Computed values

* Co₂PdSi₂ (No. 127), -1.2% equibiaxial strain in (100): r²SCAN density of states within about 0.2 eV of the Fermi level 0.503 states/eV per atom, energy relative to the unstrained cell 4.259 meV/atom, mean in-plane stress, positive in tension -5.036 GPa
* CMn₆N₂ (No. 162), at p = 5 GPa: DFT-LDA (remark: doubtful: it relaxed to a cell whose proportions differ from the given one's by over 8%) density of states within about 0.2 eV of the Fermi level 1.078 states/eV per atom, largest spin moment on one atom 0.000 μB
* NiPd5In4 (C2/m): HSE (remark: doubtful) density of states within about 0.2 eV of the Fermi level 0.302 states/eV per atom
* Ir₄ScTi₂V₂Y (No. 21), -3% equibiaxial strain in (001): DFT-LDA density of states within about 0.2 eV of the Fermi level 0.677 states/eV per atom
* FeGeMn (No. 194), at p = 9 GPa: DFT-LDA density of states within about 0.2 eV of the Fermi level 0.756 states/eV per atom, spin polarisation near the Fermi level 1.51 %, largest spin moment on one atom 2.037 μB
* Ag₅Al₄ (No. 71), +2.4% equibiaxial strain in (010): r²SCAN density of states within about 0.2 eV of the Fermi level 0.336 states/eV per atom, energy relative to the unstrained cell 3.897 meV/atom, mean in-plane stress, positive in tension 1.851 GPa
* BiNiPZr₂ (No. 194): LAK density of states within about 0.2 eV of the Fermi level 0.766 states/eV per atom
* AuIn₄LiSr₂ (No. 38): GGA-PBEsol density of states within about 0.2 eV of the Fermi level 0.436 states/eV per atom
* AlHf₄In (No. 65): HSE density of states within about 0.2 eV of the Fermi level 0.302 states/eV per atom
* Cd₄Se₃Te (No. 123): HLE17 density of states within about 0.2 eV of the Fermi level 0.080 states/eV per atom
* Pb₃Si₂Sn₅ (No. 44): GGA-PBEsol density of states within about 0.2 eV of the Fermi level 0.161 states/eV per atom
* Co₄Fe₂Pd₃ (No. 12): GGA-PBEsol density of states within about 0.2 eV of the Fermi level 0.932 states/eV per atom, spin polarisation near the Fermi level -68.07 %, largest spin moment on one atom 2.792 μB
* post-perovskite Fe2O3 (Cmcm), -2.4% biaxial strain in the (001) plane, other dimensions held: r²SCAN density of states within about 0.2 eV of the Fermi level 0.310 states/eV per atom, spin polarisation near the Fermi level 52.49 %, largest spin moment on one atom 4.085 μB, energy relative to the unstrained cell 18.36 meV/atom, mean in-plane stress, positive in tension -12.63 GPa; vs observed: unstrained Fe2O3 (α, corundum, R-3c): ordered moment = 5 μB (for Fe)
* Co₂Pb₂Ti₃Zr (No. 6): GGA-PBEsol density of states within about 0.2 eV of the Fermi level 0.884 states/eV per atom
* ZrTi2MoN4 (R3m), -1.5% biaxial strain in the (0001) plane: GGA-PBEsol (remark: doubtful: the average over energy may be far from the value at the Fermi level itself, and can even change the other way) density of states within about 0.2 eV of the Fermi level 0.437 states/eV per atom
* NiAs-type PtSn (No. 194), +2.4% shear, axes [11-20] and [1-100]: DFT-LDA density of states within about 0.2 eV of the Fermi level 0.365 states/eV per atom, mean Fermi velocity 9.726 10⁵ m/s, energy relative to the unstrained cell 0.496 meV/atom, shear stress 0.418 GPa